First-principles data

crystal  symmetry  case  functional  remark  result
Sr5CaZn6  Cmmm  (010)-oriented surface, 8.0 Å thick film  OFR2  -  density of states within about 0.2 eV of the Fermi energy 0.962 states/eV per atom
Sc2AgGa2  C2/m  (010)-oriented surface, 6.3 Å thick film  rMS-RPBEl  -  density of states within about 0.2 eV of the Fermi energy 0.941 states/eV per atom
Au2Ag3Cu2  Cmmm  (100)-oriented surface, 10.2 Å thick film  DFT (r2SCAN)  -  density of states within about 0.2 eV of the Fermi energy 0.299 states/eV per atom
RhNiCuZn  F-43m  -  DFT-LDA  -  density of states within about 0.2 eV of the Fermi energy 1.369 states/eV per atom; ⟨vF⟩ 2.063 10⁵ m/s
Zr5In3  -  (110) surface slab, ~8 Å slab cut parallel to {101} of the tetragonal parent structure, with Ga occupying the outermost In sites  DFT (PBEsol)  -  density of states within about 0.2 eV of the Fermi energy 1.370 states/eV per atom
Ba2AgAuAs2  P-6m2  (11-20)-oriented surface, 6.8 Å thick film  DFT (PBEsol)  -  density of states within about 0.2 eV of the Fermi energy 0.269 states/eV per atom
RuCo5Al6  Cmmm  (010)-oriented surface, 12.1 Å thick film  DFT (r2SCAN)  -  density of states within about 0.2 eV of the Fermi energy 0.475 states/eV per atom
MgNi4P2  R-3m  (11-20)-oriented surface, 9.4 Å thick film  HSE12  -  density of states within about 0.2 eV of the Fermi energy 0.307 states/eV per atom
TiCoAl2  R-3m  (11-20) surface, 5.5 Å film  DFT (r2SCAN)  -  density of states within about 0.2 eV of the Fermi energy 0.727 states/eV per atom; electron spin polarization in an energy window around EF 2.73 %; maximum local spin moment 1.731 μB
molybdenum diarsenide (MoAs2)  Cmc21  (110)-oriented surface, 9.3 Å thick film  MS1  -  density of states within about 0.2 eV of the Fermi energy 0.608 states/eV per atom
Ta4InSe4S4  F-43m  (001)-oriented surface, 10.4 Å thick film  DFT (PBEsol)  -  density of states within about 0.2 eV of the Fermi energy 0.317 states/eV per atom
LaZnGa3  -  (100) surface slab, ~9 Å thick, outermost Ga replaced by Al  AM05  doubtful  density of states within about 0.2 eV of the Fermi energy 0.493 states/eV per atom
IrIn3  Pnma  (110)-oriented surface, 5.5 Å thick film  hybrid DFT (HSE06)  -  density of states within about 0.2 eV of the Fermi energy 0.291 states/eV per atom
Sc4Te4Se  C2/m  (110) surface, 3.8 Å film  SG4  -  density of states within about 0.2 eV of the Fermi energy 0.605 states/eV per atom
TaMo  I4/mmm  -  r2SCAN+SOC  -  density of states within about 0.2 eV of the Fermi energy 0.600 states/eV per atom
NbWS3Se  P21/m  two-dimensional structure, 1-layer  r2SCAN+rVV10+SOC  -  density of states within about 0.2 eV of the Fermi energy 0.403 states/eV per atom
CaCu2Al  R-3m  -  DFT (PBEsol)  -  density of states within about 0.2 eV of the Fermi energy 0.441 states/eV per atom; ⟨vF⟩ 7.338 10⁵ m/s; GH 34.61 GPa; Young's modulus (Voigt–Reuss–Hill average) 87.32 GPa; single-crystal elastic constant C11 164.5 GPa; single-crystal elastic constant C12 52.99 GPa
TiTaMoAl  P4mm  (110) surface, 6.9 Å film  hybrid DFT (HSE06)  -  density of states within about 0.2 eV of the Fermi energy 0.597 states/eV per atom
YbAu2  I4/mmm  (110) surface, 10.3 Å film  DFT (r2SCAN)  doubtful  density of states within about 0.2 eV of the Fermi energy 4.115 states/eV per atom
FeCoNi3  Cmcm  -  hybrid DFT (HSE06)  -  density of states within about 0.2 eV of the Fermi energy 0.362 states/eV per atom; electron spin polarization in an energy window around EF -39.05 %; maximum local spin moment 3.359 μB
Y3PtIn5  P-62m  -  HSEsol  -  density of states within about 0.2 eV of the Fermi energy 0.231 states/eV per atom
RhPdBi4  P4/mmm  -  DFT-LDA  -  density of states within about 0.2 eV of the Fermi energy 0.446 states/eV per atom
ScHCl  R-3m  two-dimensional structure, thickness of 3 layers  r2SCAN+D3(BJ)  -  density of states within about 0.2 eV of the Fermi energy 0.197 states/eV per atom
LaCrAs2  R-3m  (11-20)-oriented surface, 6.0 Å thick film  HSEsol  -  density of states within about 0.2 eV of the Fermi energy 0.252 states/eV per atom; electron spin polarization in an energy window around EF 39.81 %; maximum local spin moment 3.634 μB
Ba3SnCl2  -  (010) surface slab, thickness t ≈ 10 Å (ordered-cell indices)  v2-sregTM  -  density of states within about 0.2 eV of the Fermi energy 0.328 states/eV per atom
Fe2MnGeN  I4/mcm  (100)-oriented surface, 5.1 Å thick film  DFT (PBEsol)  not the ground state; doubtful  density of states within about 0.2 eV of the Fermi energy 1.045 states/eV per atom; maximum local spin moment 1.972 μB
BaPdZnAl  R3m  (11-20) surface, 4.4 Å film  WC  -  density of states within about 0.2 eV of the Fermi energy 0.739 states/eV per atom
FeCoPt2  I4/mmm  (100) surface, 9.4 Å film  hybrid DFT (HSE06)  -  density of states within about 0.2 eV of the Fermi energy 0.339 states/eV per atom; electron spin polarization in an energy window around EF -35.43 %; maximum local spin moment 3.647 μB
TiAu2Zn2  Cmcm  (001) surface, 8.6 Å film  hybrid DFT (HSE06)  -  density of states within about 0.2 eV of the Fermi energy 0.445 states/eV per atom
WMo8  I4/mmm  -  r2SCAN+SOC  -  density of states within about 0.2 eV of the Fermi energy 0.539 states/eV per atom
Sc2NiIn2Sn4  Cmmm  -  r2SCAN+rVV10  -  density of states within about 0.2 eV of the Fermi energy 0.503 states/eV per atom
ThIrAl  P-62m  -  hybrid DFT (HSE06)  -  density of states within about 0.2 eV of the Fermi energy 0.423 states/eV per atom